Calculated properties

Compound	Space group	System	Theory	Remark	Result
MoNb2S8V	P-6m2, no. 187	Br replacing S (Br_S) (site 2 of 4), 1 out of 24	vdW-DF-cx	doubtful: it includes the strain energy of another functional's geometry	substitution energy E_sub 0.9 eV
(1 0 0)-oriented Ca4GeS5 surface	I4, no. 79	8.9 Å thick film	PBEsol	-	surface energy 0.6 J/m2
L12 Rh3Ti	-	Bi replacing Ti (BiTi), doped with 25% bismuth	r2SCAN	-	unit-cell parameter a 3.866 angstrom; doped-site bond distance d_avg, averaged over the 12 nearest neighbours 2.794 angstrom; volumetric strain based on volume per atom 3.650 %
(0 1 0)-oriented Br2Cl3Tl5 surface	C2/m, no. 12	8.8 Å thick film	PBEsol	-	EA 2.7 eV
Ca5NbN4F2	Amm2	neutral Ca interstitial, 36-atom cell, from the pure elements	SCAN+rVV10	doubtful: it includes the strain energy of another functional's geometry	defect formation energy 1.7 eV
(11-20)-oriented Al4NiRh2 surface	R-3m, no. 166	10.3 Å thick film	r2SCAN+rVV10	-	work function 4.8 eV
AlAsInSb	P3m1, no. 156	-	r2SCANh	-	computed largest spacing between adjacent energy levels near the Fermi level 0.825 eV; computed HOMO-LUMO gap 0.825 eV
C3V4	Cmmm, no. 65	-	PBEsol	-	density of states N(E) averaged over approximately EF ± 0.4 eV 0.575 states/eV per atom
(0 1 0)-oriented AgBa2Cu surface	P2_1/m, no. 11	4.6 Å thick film	PET-OMAD-S (machine-learned potential)	-	surface energy 0.4 J/m2
As2BaNbNi	I-4m2, no. 119	Bi replacing As (BiAs), 1 out of 10	BLYP	-	density of states N(E) averaged over approximately EF ± 0.4 eV 0.717 states/eV per atom
(0 1 0)-oriented Cd4HgS3Se2 surface	R3m, no. 160	8.4 Å thick film	r2SCAN	-	surface energy 0.3 J/m2
P2SrZn2	P-3m1, no. 164	Cu replacing Zn (CuZn), 1 out of 12	PBEsol	-	substitution energy E_sub 0.7 eV
Cd3Mg2Se6Zn	Cm, no. 8	neutral vacancy on the Mg sublattice (VMg) (site 2 of 2), 36-atom supercell, referenced to the pure elements	PBEsol	-	defect formation energy 4.7 eV
GePt4Si2SnZr4	Pm, no. 6	-	PBEsol	doubtful	electron band mass 1.06 m0
FePt2	-	film, in (10-10) orientation,, thickness ~13 Å, Cr replacing the outermost Fe atoms	HSE06	-	work function 5.0 eV
SeSi3Te3Y8	R-3m, no. 166	neutral interstitial Se (Se_i), 30-atom supercell, referenced to the pure elements	SevenNet-0 (machine-learned potential)	-	defect formation energy -4.5 eV
Al4CuRu3	Pmmm, no. 47	Pb replacing Al (PbAl) (next to 6 Al and 8 Ru), 1 out of 16	PET-MAD-S 1.6 (machine-learned potential)	-	substitution energy E_sub 3.3 eV
AlGaN2	P4/nmm, no. 129	neutral H interstitial defect (H_i), 32 atoms per supercell	HSE06	-	computed largest spacing between adjacent energy levels near the Fermi level 2.848 eV; computed HOMO-LUMO gap 0.000 eV
(1 1 0)-oriented Co3Fe5NiPd surface	P4mm, no. 99	3.8 Å thick film	HSE06	doubtful: it includes the strain energy of another functional's geometry	surface energy 2.1 J/m2
TiVSn2S8	P2/m	sheet, 2 layers	LDA	doubtful: the cells may differ in a second way, such as a distortion that only some of them made, so their differences needn't come from the stated change	work function 6.2 eV
CuPt2Zn	I4/mmm, no. 139	neutral vacancy on the Pt sublattice (VPt), 32-atom supercell, referenced to the pure elements	PBEsol	-	defect formation energy 1.6 eV
Pd2NiTe4	C2/m	(110) surface, 7.6 Å film	MS0	-	density of states N(E) averaged over approximately EF ± 0.2 eV 0.453 states/eV per atom
BiTe4Tl5	-	film, in (110) orientation,, around 9 Å in thickness, indices relative to the ordered structure's axes, outermost Tl exchanged for Rb	HSE06	-	valence band maximum below the vacuum level 4.0 eV
(1 0 0)-oriented MgRbSb surface	P4/nmm, no. 129	17.0 Å thick film	LDA	-	valence band maximum below the vacuum level 3.7 eV